DFT results

Task: estimate the HSE06 result for ZnAcPO (P4/nmm).
Answer: electron effective mass 0.25 electron masses

Task: estimate the r2SCAN+SOC result for the (10-10) surface of SrAu2AgZn2 (P-3m1) (7.7 Å film).
Answer: calculated band gap 0.00 eV

Task: estimate the v2-sregTM result for the (11-20) surface of ZrNiSi (zirconium nickel silicide) (P63mc) (8.0 Å film).
Answer: work function 4.17 eV

Task: estimate the r2SCAN+D3(BJ) result for Pd3PtTe4Se4 (Cm).
Answer: density of states within about 0.4 eV of the Fermi level 0.401 states/eV per atom and energy of mixing from PtPd3Te8 and PtPd3Se8 in the C2/m structure -0.184 meV/atom

Task: estimate the r²SCAN result for the (100) surface of Ba3Ge4 (barium germanide) (Immm) (6.4 Å film).
Answer: density of states within about 0.2 eV of the Fermi level 0.536 states/eV per atom

Task: estimate the r²SCAN result for FeSb2O6(100) (P42/mnm) (7.0 Å film).
Answer: work function 5.82 eV

Q: What does r²SCAN give for the Co-Cu-Ag-Al compound Co2Cu3AgAl4 (Amm2)?
A: The formation energy is 0.09 eV per atom.

Q: What does PBEsol give for a sheet of TaSnPtS6 (tantalum tin platinum sulfide) (remark: doubtful)?
A: The work function is 5.27 eV.

Task: estimate the PBEsol result for a neutral antimony-site vacancy in Ba2AuSb (barium gold antimonide) (Fm-3m) (32-atom cell) (remark: doubtful).
Answer: net spin moment of the cell 0.175 μB and largest spin moment on one atom 0.011 μB

Q: What does r²SCAN give for a boron substitutional on carbon (next to 3 Ti and 3 W) in Zr2WTi2C5 (zirconium tungsten titanium carbide) (R3m) (1 in 20)?
A: The substitution energy is -0.05 eV.

Task: estimate the SOGGA result for the (11-20) surface of Ag-Cu-Zn compound AgCuZn2 (R-3m) (5.5 Å film).
Answer: work function 4.27 eV

Q: What does DD-r2SCANH give for neutral lithium at an interstitial site in MnAt2 (C2/m) (36-atom cell)?
A: The calculated widest gap near the Fermi level is 2.597 eV, the net spin moment of the cell is 1 μB and the largest spin moment on one atom is 4.580 μB.

Task: estimate the r²SCAN result for Ti3SnN (titanium tin nitride) (Cmcm).
Answer: density of states within about 0.4 eV of the Fermi level 0.598 states/eV per atom

Task: estimate the optB88-vdW result for the (100) surface of Ca-Mg-Zn compound CaMg2Zn9 (C2/m) (8.5 Å film).
Answer: density of states within about 0.2 eV of the Fermi level 0.389 states/eV per atom

Task: estimate the sX-LDA result for a sheet of Al2Mg2S3Te2 (P-3m1) (2 layers).
Answer: calculated band gap 2.67 eV

Q: What does r2SCAN+SOC give for a silver substitutional on iridium in D019 Ir3Mo (1 in 18) (remark: doubtful: it includes the strain energy of another functional's geometry)?
A: The substitution energy is 2.16 eV.

Task: estimate the LDA result for a neutral selenium-site vacancy in Hg2CdS2Se (C2) (24-atom cell, from the pure elements) (remark: doubtful: it includes the strain energy of another functional's geometry).
Answer: formation energy 1.33 eV

Task: estimate the PBEsol result for a (100) film of Zr2Ni2Sb (zirconium nickel antimonide) (about 10 Å thick (on the ordered crystal's own axes), with Co for the outermost Ni).
Answer: density of states within about 0.2 eV of the Fermi level 0.818 states/eV per atom

Q: What does M05 give for ZnCd5S4Te2 (P3m1)?
A: The calculated widest gap near the Fermi level is 1.620 eV and the calculated gap between filled and empty levels is 1.620 eV.

Task: estimate the SG4 result for Ga2V8C3N3 (P-3m1).
Answer: density of states within about 0.4 eV of the Fermi level 0.624 states/eV per atom

Q: What does PBEsol give for the (001) surface of Zr3CoSi2 (Pnma) (10.3 Å film)?
A: The density of states within about 0.2 eV of the Fermi level is 0.840 states/eV per atom.

Q: What does HSE06 give for a selenium substitutional on antimony (site 2 of 2) in B6P3AsSb2 (Cm) (1 in 12)?
A: The calculated widest gap near the Fermi level is 0.473 eV and the calculated gap between filled and empty levels is 0.000 eV.

Task: estimate the PBEsol result for a (100) film of YZrGe (yttrium zirconium germanide) (about 8 Å thick (on the ordered crystal's own axes), with La for the outermost Y).
Answer: work function 3.08 eV

Task: estimate the r²SCAN result for a germanium substitutional on titanium in cubic perovskite strontium titanate (1 in 8).
Answer: calculated widest gap near the Fermi level 2.313 eV and calculated gap between filled and empty levels 2.313 eV
In the lab, undoped SrTiO3 (cubic perovskite, Pm-3m) shows a band gap of 3.18 eV.

Q: What does r2SCAN-L give for Mo2VSnS8 (molybdenum vanadium tin sulfide) (Imm2)?
A: The density of states within about 0.4 eV of the Fermi level is 0.234 states/eV per atom, the spin polarisation near the Fermi level is 35.69 % and the largest spin moment on one atom is 1.170 μB.

Task: estimate the vdW-DF2 result for the (001) surface of Mg-Pd-Sn compound Mg2PdSn2 (I41/amd) (19.6 Å film).
Answer: work function 3.74 eV

Q: What does DD-r2SCANH give for a molybdenum substitutional on indium in spinel cadmium indate (1 in 8)?
A: The calculated widest gap near the Fermi level is 2.353 eV, the calculated gap between filled and empty levels is 0.800 eV, the net spin moment of the cell is 3 μB and the largest spin moment on one atom is 2.011 μB.

Task: estimate the r2SCAN+rVV10+SOC result for Sc substituting for Ti in TiS (P-6m2) (1 in 18) (remark: doubtful: it includes the strain energy of another functional's geometry).
Answer: substitution energy -0.33 eV

Task: estimate the HSE03 result for the (100) surface of In5PAs2Sb2 (I-4m2) (4.4 Å film).
Answer: ionization energy 4.93 eV

Q: What does r2SCAN+D3(BJ)-ATM give for a neutral niobium-site vacancy (site 1 of 2) in Ti4TaNb3C8 (titanium tantalum niobium carbide) (C2/m) (48-atom cell, from the pure elements)?
A: The formation energy is 5.98 eV.

Q: What does SevenNet-l3i5 (machine-learned potential) give for the (110) surface of Fe-Co-Pt-Ni compound FeCo2Pt5Ni2 (P4/mmm) (5.7 Å film)?
A: The surface energy is 1.94 J/m².

Q: What does r2SCAN+SOC give for the (10-10) surface of Zr-Ni-Au-Al compound ZrNiAuAl (P-3m1) (3.7 Å film) (remark: doubtful: it includes the strain energy of another functional's geometry)?
A: The surface energy is 2.19 J/m².